Within B3LYP-D4/C-PCM, the second transition state in the aqueous oxidation of the Ge-Si bond of GeH2(OH)-SiH3 (a cluster model of SiGe) by H2O2 with NH3 (3 further explicit waters, etchant at 1 mol/L, its parts already together, multistep oxidation; at this point: Ge-O forms, Ge-Si breaks, O-O breaks and 2 H transfers) is found to have a Ge-Si distance (bond to the leaving group) of 2.732 Å, a magnitude of the imaginary frequency of 414 cm-1, a Ge-O distance (forming bond) of 2.611 Å and an angle between the forming bond and the bond to the leaving group of 38 degrees.